With transition-state theory on PBEsol, we obtain for one adsorbed B atom on an Rh(111) substrate (remark: the same calculation in r2SCAN+rVV10 missed its lab check on barriers) an adatom hop rate per path along the easy diffusion direction at 25 °C of 26000 s⁻¹, an adatom hop rate per path along the easy diffusion direction at 100 °C of 1.4e+06 s⁻¹, an adatom hop rate per path along the easy diffusion direction at 250 °C of 1.3e+08 s⁻¹ and an adatom hop rate per path along the easy diffusion direction at 400 °C of 1.6e+09 s⁻¹. With transition-state theory on r2SCAN+rVV10, we obtain for a single W atom adsorbed on a pseudomorphic Re bilayer on Ru(0001) (remark: not checked against measurements; the added element's arrangement is assumed) an adatom hop rate per path along the easy diffusion direction at 25 °C of 300000 s⁻¹, an adatom hop rate per path along the easy diffusion direction at 100 °C of 7.2e+06 s⁻¹, an adatom hop rate per path along the easy diffusion direction at 250 °C of 2.6e+08 s⁻¹ and an adatom hop rate per path along the easy diffusion direction at 400 °C of 2e+09 s⁻¹. With transition-state theory on RPBE with r2SCAN+rVV10's prefactor, we obtain for Au/Mo(110) (single adatom, 1.5% biaxial compression) (remark: not checked against measurements) an adatom hop rate per path along the easy diffusion direction at 25 °C of 8e+08 s⁻¹, an adatom hop rate per path along the easy diffusion direction at 100 °C of 3e+09 s⁻¹ and an adatom hop rate per path along the easy diffusion direction at 250 °C of 1.3e+10 s⁻¹. With transition-state theory on RPBE with r2SCAN+rVV10's prefactor, we obtain for one adsorbed O atom on an Au(111) substrate (remark: the same calculation in r2SCAN+rVV10 missed its lab check on barriers) an adatom hop rate per path along the easy diffusion direction at 25 °C of 350000 s⁻¹, an adatom hop rate per path along the easy diffusion direction at 100 °C of 1e+07 s⁻¹, an adatom hop rate per path along the easy diffusion direction at 250 °C of 5e+08 s⁻¹ and an adatom hop rate per path along the easy diffusion direction at 400 °C of 4.2e+09 s⁻¹. With transition-state theory on rev-vdW-DF2 with r2SCAN+rVV10's prefactor, we obtain for a single F adatom on monolayer MoTe2 (remark: the same calculation in r2SCAN+rVV10 missed its lab check on barriers; only a scale, as the barrier is under 3 kT) an adatom hop rate per path along the easy diffusion direction at 250 °C of 5.8e+11 s⁻¹ and an adatom hop rate per path along the easy diffusion direction at 400 °C of 1e+12 s⁻¹. With transition-state theory on HSE06//r2SCAN+rVV10 with r2SCAN+rVV10's prefactor, we obtain for the F adatom on single-layer 1T-ZrS2 (remark: the same calculation in r2SCAN+rVV10 missed its lab check on barriers; the program warned about an electronic state; may depend on the cell and k-mesh) an adatom hop rate per path along the easy diffusion direction at 25 °C of 0.51 s⁻¹, an adatom hop rate per path along the easy diffusion direction at 100 °C of 200 s⁻¹, an adatom hop rate per path along the easy diffusion direction at 250 °C of 190000 s⁻¹ and an adatom hop rate per path along the easy diffusion direction at 400 °C of 8.1e+06 s⁻¹. With transition-state theory on r2SCAN+rVV10, we obtain for one adsorbed Ge atom on an Cu(110) substrate (remark: this method missed its lab check on barriers) an adatom hop rate per path along the easy diffusion direction at 25 °C of 1.3e+07 s⁻¹, an adatom hop rate per path along the easy diffusion direction at 100 °C of 1.5e+08 s⁻¹, an adatom hop rate per path along the easy diffusion direction at 250 °C of 2.4e+09 s⁻¹ and an adatom hop rate per path along the easy diffusion direction at 400 °C of 1.1e+10 s⁻¹. With transition-state theory on PBEsol, we obtain for a single Hf adatom on monolayer MoSe2 (remark: the same calculation in r2SCAN+rVV10 missed its lab check on barriers; the adatom is metastable, as it's lower once it enters or rearranges the surface; functionals disagree on its spin; the prefactor is assumed, and may be tenfold off) an adatom hop rate per path along the easy diffusion direction at 25 °C of 5400 s⁻¹, an adatom hop rate per path along the easy diffusion direction at 100 °C of 450000 s⁻¹, an adatom hop rate per path along the easy diffusion direction at 250 °C of 7.5e+07 s⁻¹ and an adatom hop rate per path along the easy diffusion direction at 400 °C of 1.4e+09 s⁻¹. With transition-state theory on RPBE, we obtain for a single W adatom on Al(111) with 0.25 ML Ag substituted into the top layer (remark: not checked against measurements; the adatom is metastable, as it's lower once it enters or rearranges the surface; functionals disagree on its spin; the added element's arrangement is assumed; the prefactor is assumed, and may be tenfold off) an adatom hop rate per path along the easy diffusion direction at 25 °C of 1.8e+07 s⁻¹, an adatom hop rate per path along the easy diffusion direction at 100 °C of 3e+08 s⁻¹, an adatom hop rate per path along the easy diffusion direction at 250 °C of 7.7e+09 s⁻¹ and an adatom hop rate per path along the easy diffusion direction at 400 °C of 5e+10 s⁻¹. With transition-state theory on PBEsol with r2SCAN+rVV10's prefactor, we obtain for the Nb adatom on single-layer 1T-SnS2 (remark: the same calculation in r2SCAN+rVV10 missed its lab check on barriers) an adatom hop rate per path along the easy diffusion direction at 25 °C of 1.7e-05 s⁻¹, an adatom hop rate per path along the easy diffusion direction at 100 °C of 0.060 s⁻¹, an adatom hop rate per path along the easy diffusion direction at 250 °C of 650 s⁻¹ and an adatom hop rate per path along the easy diffusion direction at 400 °C of 110000 s⁻¹. Calculations on a single Bi adatom on Nb(110) with transition-state theory on r2SCAN+rVV10 (remark: this method missed its lab check on barriers) yield an adatom hop rate per path along the easy diffusion direction at 25 °C of 1e+07 s⁻¹, an adatom hop rate per path along the easy diffusion direction at 100 °C of 1.1e+08 s⁻¹, an adatom hop rate per path along the easy diffusion direction at 250 °C of 1.5e+09 s⁻¹ and an adatom hop rate per path along the easy diffusion direction at 400 °C of 6.7e+09 s⁻¹. Calculations on a single Ni adatom on Fe(100) with transition-state theory on RPBE (remark: the same calculation in r2SCAN+rVV10 missed its lab check on barriers) yield an adatom hop rate per path along the easy diffusion direction at 25 °C of 0.0010 s⁻¹, an adatom hop rate per path along the easy diffusion direction at 100 °C of 1.3 s⁻¹, an adatom hop rate per path along the easy diffusion direction at 250 °C of 4700 s⁻¹ and an adatom hop rate per path along the easy diffusion direction at 400 °C of 430000 s⁻¹.